[harmonic transition-state theory on RPBE//rev-vdW-DF2] reaction CH3CHO* + O* → CH3CO* + OH* on the Mo(110) surface (remark: a lower path, on which other bonds change too, may exist): log10 of the forward reaction rate per site in s⁻¹ at unit coverages and 200 °C = -2.9, log10 of the forward reaction rate per site in s⁻¹ at unit coverages and 300 °C = -0.1, log10 of the forward reaction rate per site in s⁻¹ at unit coverages and 400 °C = 1.9, log10 of the reverse rate constant in s⁻¹ at 300 °C, per site at unit coverages = 4.7
[harmonic transition-state theory on r2SCAN+rVV10//rev-vdW-DF2] breakdown of Si(CH3)(OH) already adsorbed on ruthenium (0001) into CH3* and SiOH* (remark: the same calculation in rev-vdW-DF2 missed its lab check on barriers): log10 kf(200 °C) in s⁻¹ = 9.4, log10 kf(300 °C) in s⁻¹ = 10.1, log10 kf(400 °C) in s⁻¹ = 10.5, log10 of the reverse rate constant in s⁻¹ at 300 °C, per site at unit coverages = 5.6
[harmonic transition-state theory on rev-vdW-DF2] SiBr3N(CH3)2(ads) → N(CH3)2(ads) + SiBr3(ads) on Si-terminated t-MoSi2(112) (remark: this method missed its lab check on barriers; only an estimate, as no saddle converged): log10 kf(200 °C) in s⁻¹ = 4.8, log10 kf(300 °C) in s⁻¹ = 6.4, log10 kf(400 °C) in s⁻¹ = 7.5, log10 of the reverse rate constant in s⁻¹ at 300 °C, per site at unit coverages = -4.0, log10 γ at 300 °C, γ = reaction probability per gas-surface collision = -4.1
[harmonic transition-state theory on rev-vdW-DF2] surface reaction SiCl2N(C(CH3)(NCH3))(CH3)(ads) → SiClN(C(CH3)(NCH3))(CH3)(ads) + Cl(ads) on CoSi(100) (Co/Si termination) (remark: this method missed its lab check on barriers): log10 kf(200 °C) in s⁻¹ = 5.9, log10 kf(300 °C) in s⁻¹ = 7.2, log10 kf(400 °C) in s⁻¹ = 8.1, log10 of the reverse rate constant in s⁻¹ at 300 °C, per site at unit coverages = 10.3
[harmonic transition-state theory on r2SCAN+rVV10//rev-vdW-DF2] decomposition of chemisorbed or physisorbed CH3CH2NHCH3 to surface-bound CH3NHCH2CH2 and H on Ni/Si-terminated NiSi(111) (remark: the same calculation in rev-vdW-DF2 missed its lab check on barriers): log10 kf(200 °C) in s⁻¹ = -1.3, log10 kf(300 °C) in s⁻¹ = 1.0, log10 kf(400 °C) in s⁻¹ = 2.6, log10 of the reverse rate constant in s⁻¹ at 300 °C, per site at unit coverages = -4.0, log10 γ at 300 °C, γ = reaction probability per gas-surface collision = -1.3
[harmonic transition-state theory on RPBE//rev-vdW-DF2] reaction CCHCHCCHO* + O* → CCHCHCCO* + OH* on the Rh(211) surface: log10 of the forward reaction rate per site in s⁻¹ at unit coverages and 200 °C = -3.4, log10 of the forward reaction rate per site in s⁻¹ at unit coverages and 300 °C = -0.5, log10 of the forward reaction rate per site in s⁻¹ at unit coverages and 400 °C = 1.6, log10 of the reverse rate constant in s⁻¹ at 300 °C, per site at unit coverages = -4.1
[harmonic transition-state theory on optB88-vdW//rev-vdW-DF2] the reaction acac* + CH3CH2OH* → Hacac* + CH3CH2O* on Ir(111), Hacac: acetylacetone (enol), acac: acetylacetonate (remark: the same calculation in rev-vdW-DF2 missed its lab check on barriers; the saddle is only one stage's, and another may be higher; DFT didn't follow the whole path): log10 of the forward reaction rate per site in s⁻¹ at unit coverages and 200 °C = 10.1, log10 of the forward reaction rate per site in s⁻¹ at unit coverages and 300 °C = 10.6, log10 of the forward reaction rate per site in s⁻¹ at unit coverages and 400 °C = 11.0
[harmonic transition-state theory on optB88-vdW//rev-vdW-DF2] reaction Cu(acac)2* → Cu(acac)* + acac* on Al-terminated θ-CuAl2(001) precovered with 1.6 acac per nm², 1.83 nm² cell, acac: acetylacetonate (remark: the same calculation in rev-vdW-DF2 missed its lab check on clean surfaces' barriers; the surface itself rearranges; the layer rearranges into a higher form than its reference, and a lower one may exist; it may split as it lands; the barrier may be far too high, as the path may not begin at the reactant's lowest pose; the saddle has no imaginary mode on a rigid slab; may be too fast, as any rise to the separated fragments isn't counted): log10 kf(200 °C) in s⁻¹ = 4.2, log10 kf(300 °C) in s⁻¹ = 5.6, log10 kf(400 °C) in s⁻¹ = 6.6
[harmonic transition-state theory on rev-vdW-DF2] SiHF2* dissociation into SiF2* and H* on the Si-terminated C49-TiSi2(021) surface (a < c < b) (remark: this method missed its lab check on barriers; the barrier may be too low, as DFT didn't follow the whole path): log10 kf(200 °C) in s⁻¹ = 8.3, log10 kf(300 °C) in s⁻¹ = 9.1, log10 kf(400 °C) in s⁻¹ = 9.7, log10 of the reverse rate constant in s⁻¹ at 300 °C, per site at unit coverages = 6.6
[harmonic transition-state theory on rev-vdW-DF2] reaction Si2* → 2 Si* on Si-terminated MnP-type RhSi(011) (axes b < a < c) (remark: this method missed its lab check on barriers): log10 kf(200 °C) in s⁻¹ = 11.8, log10 kf(300 °C) in s⁻¹ = 12.0, log10 kf(400 °C) in s⁻¹ = 12.1, log10 of the reverse rate constant in s⁻¹ at 300 °C, per site at unit coverages = 8.0
[harmonic transition-state theory on r2SCAN+rVV10//rev-vdW-DF2] the reaction Mo((CH3)3CN)2(N(CH3)2)* → Mo((CH3)3CN)(N(CH3)2)* + (CH3)3CN* on Mo/N-terminated β-Mo2N(001) (remark: the same calculation in rev-vdW-DF2 missed its lab check on barriers; the program warned about an electronic state; the barrier may be too low, as DFT didn't follow the whole path): log10 kf(200 °C) in s⁻¹ = 1.7, log10 kf(300 °C) in s⁻¹ = 3.7, log10 kf(400 °C) in s⁻¹ = 5.1, log10 of the reverse rate constant in s⁻¹ at 300 °C, per site at unit coverages = 3.0
[harmonic transition-state theory on optB88-vdW//rev-vdW-DF2] dissociation of CH3CH2CH2* into CH3CH2CH* and H* on N-terminated ε-TaN(10-11) (remark: the same calculation in rev-vdW-DF2 missed its lab check on barriers): log10 kf(200 °C) in s⁻¹ = 5.7, log10 kf(300 °C) in s⁻¹ = 7.0, log10 kf(400 °C) in s⁻¹ = 7.9, log10 of the reverse rate constant in s⁻¹ at 300 °C, per site at unit coverages = 1.0
[harmonic transition-state theory on optB88-vdW//rev-vdW-DF2] cleavage of the bond between Al and N(CH3)2 in CpAl(N(CH3)2)2* yielding CpAl(N(CH3)2)* + N(CH3)2* on the Al/Rh-terminated RhAl(110) slab (remark: the same calculation in rev-vdW-DF2 missed its lab check on barriers): log10 kf(200 °C) in s⁻¹ = 9.2, log10 kf(300 °C) in s⁻¹ = 10.2, log10 kf(400 °C) in s⁻¹ = 10.9, log10 of the reverse rate constant in s⁻¹ at 300 °C, per site at unit coverages = 6.1, log10 γ at 300 °C, γ = reaction probability per gas-surface collision = 0.0
[harmonic transition-state theory on rev-vdW-DF2] cyclo[CCCHCHCH]* → CCHCHCHC* on the Si-terminated (110) slab of Mo3Si (remark: this method missed its lab check on barriers): log10 kf(200 °C) in s⁻¹ = 2.3, log10 kf(300 °C) in s⁻¹ = 4.2, log10 kf(400 °C) in s⁻¹ = 5.6, log10 of the reverse rate coefficient in s⁻¹ at 300 °C = 5.9
[harmonic transition-state theory on RPBE//rev-vdW-DF2] the reaction Ta(Cp)* + H* → Ta* + CpH* on Si-terminated TaSi2(10-12) (remark: the saddle is only one stage's, and another may be higher; DFT didn't follow the whole path): log10 of the forward reaction rate per site in s⁻¹ at unit coverages and 200 °C = -30.4, log10 of the forward reaction rate per site in s⁻¹ at unit coverages and 300 °C = -22.9, log10 of the forward reaction rate per site in s⁻¹ at unit coverages and 400 °C = -17.7, log10 of the reverse rate constant in s⁻¹ at 300 °C, per site at unit coverages = 1.7
[harmonic transition-state theory on RPBE//rev-vdW-DF2] ligand dissociation step Al(CH3CH(CH2)CH3)F_ads → AlF_ads + CH3CH(CH2)CH3_ads on the Al-terminated RuAl(100) slab: log10 kf(200 °C) in s⁻¹ = 3.6, log10 kf(300 °C) in s⁻¹ = 5.2, log10 kf(400 °C) in s⁻¹ = 6.3, log10 of the reverse rate constant in s⁻¹ at 300 °C, per site at unit coverages = 7.4
[harmonic transition-state theory on optB88-vdW//rev-vdW-DF2] decomposition of chemisorbed or physisorbed CH3C(O)CC(CH3)O to surface-bound CH3CCC(CH3)O and O on Al/Ni-terminated NiAl(110) (remark: the same calculation in rev-vdW-DF2 missed its lab check on barriers): log10 kf(200 °C) in s⁻¹ = 5.9, log10 kf(300 °C) in s⁻¹ = 7.1, log10 kf(400 °C) in s⁻¹ = 7.9, log10 of the reverse rate constant in s⁻¹ at 300 °C, per site at unit coverages = 4.2
[harmonic transition-state theory on rev-vdW-DF2] CH3NH(ads) → CH3(ads) + NH(ads) on Si-terminated t-WSi2(112) (remark: this method missed its lab check on barriers; the surface itself rearranges): log10 kf(200 °C) in s⁻¹ = -11.6, log10 kf(300 °C) in s⁻¹ = -7.4, log10 kf(400 °C) in s⁻¹ = -4.4, log10 of the reverse rate constant in s⁻¹ at 300 °C, per site at unit coverages = -14.0
[harmonic transition-state theory on optB88-vdW//rev-vdW-DF2] dissociation of adsorbed CH3O into adsorbed HCHO and an adsorbed H atom on Si-terminated PtSi(011) (axes b < a < c) (remark: the same calculation in rev-vdW-DF2 missed its lab check on barriers): log10 kf(200 °C) in s⁻¹ = -1.4, log10 kf(300 °C) in s⁻¹ = 0.9, log10 kf(400 °C) in s⁻¹ = 2.6, log10 of the reverse rate constant in s⁻¹ at 300 °C, per site at unit coverages = 2.9
[harmonic transition-state theory on RPBE//rev-vdW-DF2] the reaction Al(CH3CH(CH2)CH3)(CH2CHCH2)* → Al(CH2CHCH2)* + CH3CH(CH2)CH3* on Al/Ir-terminated IrAl(110): log10 kf(200 °C) in s⁻¹ = 0.5, log10 kf(300 °C) in s⁻¹ = 2.6, log10 kf(400 °C) in s⁻¹ = 4.0, log10 of the reverse rate constant in s⁻¹ at 300 °C, per site at unit coverages = 7.3
[harmonic transition-state theory on rev-vdW-DF2] the reaction Al(CH3)3* + TiBr4* → Al(CH3)3Br* + TiBr3* on Al-terminated Al3Ti(110) (remark: this method missed its lab check on barriers; the program warned about an electronic state): log10 of the forward reaction rate per site in s⁻¹ at unit coverages and 200 °C = 0.8, log10 of the forward reaction rate per site in s⁻¹ at unit coverages and 300 °C = 3.0, log10 of the forward reaction rate per site in s⁻¹ at unit coverages and 400 °C = 4.5, log10 of the reverse rate constant in s⁻¹ at 300 °C, per site at unit coverages = 5.5